First-principles data

According to hybrid DFT (HSE06), Tc replacing Sn in tetragonal rutile SnO₂ (charge 0, spin 3/2, about D2h symmetry, nucleus: Sn with 6 O at 2.06 to 2.07 Å, 3.19 Å from the atom with the most spin, mean of 2 alike) (remark: the isotropic part lacks core polarization) has a tin-119 hyperfine tensor eigenvalue with the smallest absolute value of -175 MHz, an intermediate-magnitude principal component of the tin-119 hyperfine interaction of -176 MHz and a principal ¹¹⁹Sn hyperfine coupling constant of largest magnitude of -187 MHz.